DFT results

Within SevenNet-l3i5 (machine-learned potential), InGaBi2 (space group #156) is found to have an E_f of 0.04 eV atom⁻¹.
Within PET-OMat-S+D3(BJ) (machine-learned potential), BaSe (space group #225) (in the BaS lattice) is found to have a Voigt–Reuss–Hill shear modulus of 24.97 GPa, a Young's modulus E in the Hill approximation of 65.43 GPa, a single-crystal elastic constant C11 of 142.6 GPa, a single-crystal elastic constant C12 of 14.91 GPa, a single-crystal elastic constant C44 of 11.70 GPa and a Poisson's ratio from the Hill-averaged bulk and shear moduli of 0.310.
Within TPSS, zinc-blende LiF (space group F-43m) is found to have a calculated bandgap of 8.40 eV. As measured, LiF (Fm-3m) has a band gap of 14.4 eV.
Y2O3 (space group #164) (in the La2O3 lattice) was studied in LDA (VWN), where its calculated smallest valence-to-conduction band gap at the same k-point equals 3.229 eV. When unstrained Y2O3 (Ia-3) is measured, the band gap is 5.6 eV (approximate value).
In2Ga3AlN6 (space group #8) was studied in DFT-PBEsol, where its volume per atom equals 12.4 Å^3/atom.
Within DFT-PBEsol, Mo3Ti (space group #223) (remark: doubtful) is found to have a density of states within about 0.2 eV of the Fermi energy of 1.030 states/eV per atom.
Within DFT-PBEsol, LaYO3 (space group #156) (biaxially strained by -1% in the (10-10) plane) is found to have a volume per atom of 14.5 Å^3/atom.
Within HSEsol, InGaAlAs3 (space group P3m1) is found to have a calculated smallest valence-to-conduction band gap at the same k-point of 0.953 eV.
Cd2SO (space group P4/mmm) (+0.5% biaxial strain in the (110) plane) was studied in DFT-r2SCAN, where its unit-cell parameter a equals 3.651 Å, its lattice constant c equals 5.059 Å, its crystal density equals 6.720 g/cc, its mean nearest-neighbor separation equals 2.530 Å, its shortest O nearest-neighbour distance equals 2.530 Å and its d_max from O to its first coordination shell equals 2.594 Å.
α-LiAlO2 (space group R-3m) was studied in HSE06@PBE, where its calculated smallest valence-to-conduction band gap at the same k-point equals 8.418 eV.
Within DFT-PBEsol, In2PAs (space group #8) is found to have a volume per atom of 26.8 Å^3/atom.
Sr3SnTiO7 (space group #107) was studied in MACE-MPA-0 (machine-learned potential), where its volume per atom equals 14.0 Å^3/atom.